Computed values

HSE06 hybrid DFT predicts that CuHgLiPbTe4 (I-4) has a ΔE_mix vs. I-42m Cu2HgPbTe4 and I-42m Li2HgPbTe4 of -0.023 meV per atom.